{"compound": "Na₃PuO₄", "space_group": "Fmmm, orthorhombic", "system": "W atom occupying a Pu lattice site, 1 in 4", "method": "DFT (r2SCAN)", "remark": "doubtful: it includes the strain energy of another functional's geometry", "substitutional energy [eV]": 2.0}
{"compound": "Ta₄IrCo", "space_group": "P4/mcc, tetragonal", "system": "(1 0 1) surface plane, 9.8 Å film", "method": "DFT (r2SCAN)", "E_vac − EF [eV]": 4.5}